| Compound | Space group | Case | Functional | Remark | Result |
|---|---|---|---|---|---|
| second intermediate in the aqueous cleavage of the Zr-O bond of Zr(OSiH3)2(OH)-OSiH3 (a cluster model of a silicate of Zr) by F⁻ | - | 3 further explicit waters, etchant at 1 mol/L, a path on which the metal first binds the new group; at this point: with the bond whole and a new group other than water on the metal | ωB97M-V/SMD//B3LYP-D4 | - | WBI of the Zr–O bond to the leaving group 0.27; IAO charge on the central Zr atom 1.71 e; IAO charge on the leaving O -0.86 e; Zr-F Wiberg bond order (new bond) 0.59 |
| InAs (F-43m) with Pb on 1.56% of the In sites (2.8×10²⁰ cm⁻³) | - | periodic array of neutral dopants, at the undoped r2SCAN+rVV10 lattice, no spin-orbit coupling | TASK on r2SCAN geometries | not checked against measurements; dopant states pin the Fermi level, so the carrier count is an estimate | valence-band shift ΔEv relative to the undoped crystal, aligned at the host cores -0.005 eV; spectral weight PKm(k) of the valence band edge state 100 %; fraction of the valence band edge state on lead 0.3 %; valence-band-edge spin splitting ΔEv (minority − majority) 0.009 eV; EC(doped) − EC(undoped) with the host cores aligned -0.159 eV; band-unfolding weight of the CBM state 68 % |
| gaseous LaCl2(SMe) | - | name: dichloro(methanethiolato)lanthanum | G0W0@ωB97X-D3(BJ)//ωB97X-D3(BJ) | not checked against measurements | binding energy of occupied level 7, counted from the highest, with levels of like energy grouped 12.8 eV; binding energy of occupied level 8, counted from the highest, with levels of like energy grouped 15.4 eV; binding energy of occupied level 9, counted from the highest, with levels of like energy grouped 19.8 eV; binding energy of occupied level 10, counted from the highest, with levels of like energy grouped 23.1 eV; binding energy of occupied level 11, counted from the highest, with levels of like energy grouped 23.6 eV; binding energy of occupied level 12, counted from the highest, with levels of like energy grouped 24.1 eV |
| monoclinic HfO2 | P21/c | F on O's site next to S on O's site, in its lowest form at each charge | DD-r2SCAN | the pair may not be bound; not checked against measurements | minimum eigenvalue of the elastic dipole tensor P(q = +3), electron chemical potential at the VBM (positive for a defect that expands the host) 4.3 eV; intermediate principal double-force moment of the defect (elastic dipole, positive = expansive), charge +3, Fermi level at the top of the valence band 13.6 eV; highest principal component of the elastic dipole tensor, P_max (charge state +3, Fermi level at the valence band maximum, positive for expansion of the host) 21.8 eV |
| gaseous SrBr | - | name: strontium monobromide | binary-encounter-Bethe (BEB) theory on Hartree-Fock orbitals with an ωB97M-V threshold | this method missed its lab check | total electron-impact ionization cross section at the peak 10.3 Å² |
| amorphous In-Ga-Zn-O (In:Ga:Zn = 5:1:6) | - | O atom (bonded to 1 In and 3 Zn at 2.01 to 2.21 Å), defect-free, melt-quenched sample 7 | LAK on r2SCAN geometries | such values missed their lab check; a learned potential made the glass | ¹⁷O NMR quadrupolar coupling parameter C_Q -1.79 MHz |
| clean Ti(0001) | - | ordered monolayer of the amine C4H11N (R-NH2 → RNH2*, R = butyl), 3.85 molecules/nm², 2 per cell | rev-vdW-DF2 | not checked against measurements; r2SCAN+rVV10's magnetism here may be an artefact; without spin, though the layer may be magnetic | grafting energy per molecule from the vapour onto the ungrafted surface (favourable when negative) -1.39 eV; grafting energy per unit area from the vapour onto the ungrafted surface (negative = favourable) -5.3 eV/nm² |
| diamond (carbon) | - | selenium on a lattice site (Se_C), charge -1, spin 1/2, about Cs symmetry, nucleus: C with 4 C at 1.52 to 1.56 Å, 2.56 Å from the atom with the most spin | HSE06 | this charge is never the stable one; probably depends on the cell's size | A(¹³C) principal value (smallest in magnitude) 33.4 MHz; ¹³C hyperfine principal value A2 (intermediate in magnitude) 33.9 MHz; largest-magnitude principal value of the ¹³C hyperfine tensor 35.3 MHz; core-polarization correction to the ¹³C Fermi-contact hyperfine coupling 1.47 MHz |
| SiH4 on Si-terminated NbSi2(10-12) with 16.3 F atoms per nm² preadsorbed | - | supercell area of 1.53 nm² | optB88-vdW//rev-vdW-DF2 | the same calculation in rev-vdW-DF2 missed its lab check on clean surfaces; the surface itself rearranges; it may split as it lands; the layer has a lower arrangement that the search missed; may include a further rebuilding of the surface | binding energy to the surface (negative if bound) -0.31 eV |
| Cu | Fm-3m | Ni-B pair (Ni on Cu's site and interstitial B), 108-site supercell | PBEsol on rescaled r2SCAN geometries | not checked against measurements; the lone B has another site of nearly the same energy | binding energy of the lowest-energy configuration found (positive = attractive) 0.445 eV |
| trigonal ditantalum nitride | No. 162 | carbon interstitial (C_i), most stable, C-for-N kick-out, C surrounded by 6 Ta, host N relaxed off lattice sites | r2SCAN | - | d_min(C-Ta) 2.15 Å; off-center displacement of C from the vacancy at the nearest ideal N site 0.02 Å |
| amorphous In-Zn oxide (In:Zn = 1:2) | - | In atom (bonded to 6 O; 2.87 Å from the defect) at interstitial H (charge +1; as a hydroxyl; nearest metals Zn at 2.3 Å, In at 2.7 Å, Zn at 2.8 Å, In at 2.9 Å and Zn at 3.0 Å) | r2SCAN | such values missed their lab check, which had only other elements; a learned potential made the glass; includes a lasting rearrangement of the glass | ¹¹⁵In nuclear quadrupole coupling constant (C_Q) 164 MHz; EFG asymmetry parameter η 0.14 |
| clean Rh(111) | - | band of the symmetric C-H stretch of CH3 bonded to three Rh (one mode per cell) at the reacting site after the step InMe3 → InMe2* + Me*, 1.0 nm² surface cell | rev-vdW-DF2 | the product may have lower forms | mean bond distance of the stretching bonds 1.125 Å |
| N(CH3)2 on the Mo/Si-terminated (110) surface of tetragonal MoSi2 | - | - | rev-vdW-DF2 | - | Bader net charge Q_ads -0.35 e; ΔΦ_ads at an area of 1.25 nm² per adsorbate -0.34 eV; upper end of the adsorbate's harmonic vibrational spectrum 2975 1/cm |
| bixbyite indium oxide | No. 206 | oxygen-tin pair (O_i–Sn_In), charge 0, spin 1/2, on the In site with 6 O at a mean 2.19 Å, about C1 symmetry, nucleus: In with 6 O at 2.09 to 2.21 Å, 3.84 Å from the atom with the most spin | r2SCAN on HSE06 geometries | this charge is never the stable one | quadrupolar coupling constant CQ of ¹¹⁵In 140 MHz; spin-up minus spin-down electron count in the atom's Voronoi cell 0.002 electrons |
| Si–N bond-breaking reaction between HF2⁻ and a cluster mimicking silicon nitride (SiF3-NHSi(NH2)3) under aqueous conditions | - | 1 M etchant, 3 more waters treated explicitly, associative channel | r2SCAN-D4/SMD//B3LYP-D4 | this method missed its lab check; another path, with a much lower barrier, may be taken instead; ωB97M-V's Si-N barriers are far below those from measured etch rates | overall free-energy barrier ΔG‡ (25 °C, largest climb from the reactants or any earlier minimum) 38.2 kJ mol⁻¹; per-bond log10 TST rate (rate in s⁻¹) for 1 M etchant at T = 25 °C 6.1 |
| hydroxylated α-cristobalite SiO2(101) (single silanols, 4.9 OH/nm²) | - | reaction O-Sn(NMe2)3* + H2S → O-Sn(NMe2)2(SH)* + HNMe2 (co-reactant's ligand exchange; following O-H* + Sn(NMe2)4 → O-Sn(NMe2)3* + HNMe2; the grafted Sn is bonded to one O of the surface), cell area 1.63 nm² | HSE06-D3(BJ)//r2SCAN+rVV10 with a ωB97M-V cluster correction | not checked against measurements | E_ads before reaction (negative = bound) -0.54 eV; final-state energy with the by-product desorbed, referenced to the isolated reactants -0.65 eV; net energy change for adsorption plus surface reaction, starting from separated reactants and excluding product desorption -0.65 eV; desorption energy E_des of the gaseous product 0.00 eV |
| 2H-MoS2 | P63/mmc | Se on S's site next to interstitial H, 2H polytype, at the measured lattice, charge +1, C3v symmetry, local vibrational mode: the 2nd highest of 2, a bend or wag of H across its bond to S, 2-fold degenerate | r2SCAN | - | mode kinetic energy fraction on the defect H 0.75; mode kinetic energy fraction on S at 1.36 Å from the defect's H 0.21 |
| surface reaction CH2NH2(a) → CH2(a) + NH2(a) on NiSi(010) terminated by both Ni and Si atoms (cell with b < a < c) | - | - | harmonic transition-state theory on rev-vdW-DF2 | this method missed its lab check on barriers | decadic logarithm of the forward rate coefficient in s⁻¹ at 200 °C 2.2; decadic logarithm of the forward rate coefficient in s⁻¹ at 300 °C 4.3; decadic logarithm of the forward rate coefficient in s⁻¹ at 400 °C 5.9; common logarithm of the rate constant of the back reaction in s⁻¹ per site, at 300 °C and unit coverages -0.5 |
| reaction TaH3Cp2(g) + Si2H6(g) → TaSi2(s) + 2 CpH(g) + 7/2 H2(g) | - | - | ωB97M-V with measured sublimation enthalpies and rev-vdW-DF2's formation energy of the solid | this method missed its lab check | reaction enthalpy at 298 K -0.85 eV |
| amorphous In-Ga-Zn oxide (In:Ga:Zn = 2:1:3) | - | O atom (bonded to 1 In, 1 Ga and 2 Zn; 2.88 Å from the defect) at an O vacancy holding one H (charge -1; as H on metal; the missing O was bonded to 2 In and 1 Ga; nearest metals In at 1.9 Å, Ga at 1.9 Å, In at 2.4 Å, Zn at 2.6 Å and Zn at 3.3 Å) | r2SCAN | not checked against measurements; a learned potential made the glass; it may ionize in a larger cell; metals trap two of the electrons, and in HSE06 such forms are almost never as stable as charge +1; without the cell's charged background, about 0.2 eV higher per unit of positive charge; with the core hole its sign may differ | initial-state chemical shift of the O 1s binding energy from its mean in the defect-free film -0.40 eV; initial-state chemical shift of the O 1s XPS binding energy from the same atom's defect-free value 0.20 eV |
| the reaction NH3* → NH2* + H* on Mo(321) precovered with 1.2 C6H6 per nm² | - | 1.67 nm² cell | rev-vdW-DF2 | not checked against measurements | reaction energy relative to isolated adsorbed species, without coadsorbate interactions -1.41 eV |
| H-terminated Si(100)-(2×1) (one H per dimer atom) | - | gain peak (mostly the antisymmetric C-H stretch of CH3 bonded to C; the lower in wavenumber of 2 such) in the infrared difference spectrum (after less before, reacting groups only, field normal to the surface, 20 cm-1 line width) of the step Si-H* + Ir(acac)3 → Si-Ir(acac)2* + Hacac, 1.2 nm² surface cell | r2SCAN+rVV10 | not checked against measurements; the product may have lower forms | IR intensity gain per cell, expressed as a single line of equal peak height 8.3 km/mol |
| Pt on Ru's site in amorphous Ru70Ta30 | - | mean over sites | r2SCAN | not checked against measurements; a learned potential made the glass; sites were chosen for an easy hop of the host's atom | solute–vacancy binding energy for an adjacent Ru vacancy (positive = attraction) 0.17 eV; Em into a neighbouring V_Ru 0.30 eV |